rev-vdW-DF2 run on atomic Cl adsorbed on Ru/Si-terminated CsCl-type RuSi(110) precovered with 12.3 O per nm², 0.97 nm² cell (remark: the surface itself rearranges; the layer rearranges into a higher form than its reference, and a lower one may exist; an adsorbed state may be short-lived; the layer has a lower arrangement that the search missed; the search may have missed a lower arrangement of the layer; may include a further rebuilding of the surface) finished: shortest Cl–Si bond length between adsorbate and surface = 2.06 angstrom